Si<sub>4</sub>CGe<sub>3</sub> (space group No. 38), Sb-for-Ge substitution (SbGe) (site 2 of 2), 1 of 12 replaced
functional: optB88-vdW
average DOS within approximately ±0.4 eV of the Fermi level: 0.138 states/eV per atom

InGaAlN<sub>3</sub> (space group No. 156), neutral Ga self-interstitial (Ga<sub>i</sub>), supercell of 36 atoms
functional: GGA-PBEsol
displacement d<sub>max</sub> of the most displaced host atom: 0.734 Å

In<sub>3</sub>Ga<sub>2</sub>AlAsN<sub>5</sub> (space group No. 156)
functional: PET-MAD-S 1.6 (machine-learned potential)
bulk modulus K: 131 GPa

AlTe, 2D sheet
functional: PBE0@PBE
valence band maximum below the vacuum level: 5.53 eV

Ta2Nb13C6N9 (space group Cm), close pair
functional: GGA-PBE
average DOS within approximately ±0.4 eV of the Fermi level: 0.451 states/eV per atom
E<sub>int</sub> of the pair (< 0 for attraction): -0.004 eV

Ta<sub>2</sub>AsPO<sub>10</sub> (space group No. 5)
functional: GGA-PBE
volume: 13.6 Å^3/atom

3C-SiC, Al-for-Si substitution (AlSi), 1 of 16 replaced
functional: r²SCAN
remark: doubtful
net μ<sub>spin</sub> per cell: 0.254 μB
maximum site-projected spin moment: 0.016 μB

Sc<sub>2</sub>Se<sub>2</sub>Te (space group No. 119), (100) slab, t<sub>film</sub> = 4.1 Å
functional: GGA-PBEsol
mean nearest-neighbour (NN) spacing: 2.591 Å
film thickness measured between the outermost atomic centers: 3.432 Å
shortest nearest-neighbor distance: 2.449 Å

Cs<sub>2</sub>ZrPAs (space group No. 71)
functional: PET-OMat-S (machine-learned potential)
remark: doubtful: it relaxed to a cell whose proportions differ from the given one's by over 8%; without LO-TO splitting
maximum zone-center phonon frequency (no LO-TO splitting): 261 1/cm

Cd<sub>2</sub>SSe (space group No. 115)
functional: PBE+D3(BJ)
volume: 26.9 Å^3/atom

In<sub>2</sub>Te<sub>3</sub> (space group No. 166), As-for-Te substitution (AsTe) (6-fold site), 1 of 21 replaced
functional: PBE+D3(BJ)
energy of substitution: 0.81 eV

GaAl<sub>5</sub>P<sub>2</sub>As<sub>4</sub> (space group No. 8), (010) slab, t<sub>film</sub> = 6.0 Å
functional: GGA-PBE
theoretical band gap: 0.37 eV

CdNiSe<sub>2</sub> (space group No. 160)
functional: GGA-PBE
remark: without LO-TO splitting
maximum zone-center phonon frequency (no LO-TO splitting): 214 1/cm

Ta<sub>2</sub>C, (10-10) thin film, ~8 Å thick, outermost Ta replaced by V
functional: GGA-PBEsol
average DOS within approximately ±0.2 eV of the Fermi level: 0.724 states/eV per atom
spin polarisation in the vicinity of the Fermi level: 19.64 %
maximum site-projected spin moment: 1.266 μB

K<sub>2</sub>TiF<sub>6</sub> (space group No. 147)
functional: GGA-PBE
theoretical widest DOS gap near the Fermi level E<sub>F</sub>: 4.850 eV
theoretical energy gap between occupied and unoccupied states: 4.850 eV

Na<sub>2</sub>FeZnAs<sub>2</sub> (space group No. 115)
functional: GGA-PBEsol
remark: not the ground state
magnetization M: 0.50 Bohr magnetons per atom

PbSb<sub>4</sub>Te<sub>7</sub> (space group No. 164), neutral Sb-site vacancy (VSb) (site 2 of 2), supercell of 36 atoms
functional: rVV10
theoretical widest DOS gap near the Fermi level E<sub>F</sub>: 0.246 eV
theoretical energy gap between occupied and unoccupied states: 0.000 eV

Zn2SiGeAs4 (space group I-4), Fe substituting for Ge, 1 in 4
functional: r²SCAN
lattice parameter along the a axis: 5.620 Å
unit-cell edge length c: 11.10 Å
avg. dopant–NN distance (4 neighbors): 2.402 Å
relative change in volume per atom: -0.395 %

Ge<sub>5</sub>Si (space group No. 156), neutral Ge antisite on the Si site (GeSi), supercell of 24 atoms
functional: vdW-DF
theoretical widest DOS gap near the Fermi level E<sub>F</sub>: 0.303 eV
theoretical energy gap between occupied and unoccupied states: 0.303 eV

Mg<sub>7</sub>Zn (space group No. 187)
functional: r²SCAN
Voigt–Reuss–Hill shear modulus: 23.37 GPa
Hill-averaged Young's modulus: 59.23 GPa
mixing energy relative to Mg and Zn in the P63/mmc structure: 3.544 meV/atom
Poisson's ratio (Hill): 0.267
longitudinal sound velocity v<sub>l</sub> (polycrystalline): 5.647 km/s
shear sound speed (polycrystalline): 3.183 km/s

TiCr<sub>2</sub>Si<sub>6</sub> (space group No. 21), (001) slab, t<sub>film</sub> = 12.7 Å
functional: rVV10
remark: doubtful
work function φ: 4.58 eV

NiSi (space group Pmmn), (001) surface, 14.0 Å film
functional: GGA-PBE
work function φ: 4.64 eV
measured: NiSi (Pnma): work function = 4.84 eV (approximate value)

GeTe (space group No. 8), neutral Te-site vacancy (VTe), -1.6% biaxial strain in the (10-10) plane, 32-atom supercell
functional: GGA-PBEsol
average outward displacement of the defect's nearest neighbors: -0.142 Å
displacement d<sub>max</sub> of the most displaced host atom: 0.630 Å

PtAgCuZn (space group Pmm2), (110) surface, 4.5 Å film
functional: GGA-PBEsol
surface energy σ: 1.28 J m-2